{"formula": "C dangling bond (backed by three Si, a C adatom over a second-layer C) with added NH2 near the interface of SiO2 on the polar faces of 4H-SiC", "case": "depth 0.4 Å from interface 1 into amorphous SiO2, 4H-SiC Si face (0001)", "xc": "HISS", "remark": "one site in one model; the site was built around H, so may be tight; a lower structure may be missing; the passivant also bonds to other atoms; the defect moves or rebonds away from this site; not checked against measurements", "EB vs. free NH2 radical, positive if bound, constant charge +1 [eV]": 3.08, "binding energy (positive if bound) relative to a free NH2 radical (Fermi level at the VBM of 4H-SiC) [eV]": 4.44, "binding energy (positive if bound) relative to a free NH2 radical (Fermi level at mid-gap of 4H-SiC) [eV]": 3.08}
{"formula": "a Si dangling bond (backed by three Si) with added NH2 near the interface of SiO2 on Si0.75Ge0.25(001) strained to Si", "case": "0.8 Å into the Si0.75Ge0.25 from interface 2", "xc": "r2SCAN meta-GGA", "remark": "one site in one model; the site was built around H, so may be tight; a lower structure may be missing; its depth differs with its charge; not checked against measurements", "EB vs. free NH2 radical, positive if bound, constant charge 0 [eV]": 3.48, "NH2 binding energy (positive = bound), free-radical reference, Fermi level at the top of the Si0.75Ge0.25 valence band [eV]": 3.48, "binding energy of NH2 relative to the free radical (positive = bound), Fermi energy at the Si0.75Ge0.25 gap centre [eV]": 3.48, "binding energy relative to the gas-phase NH2 radical (positive when bound), Fermi energy at the CBM of Si0.75Ge0.25 [eV]": 3.35}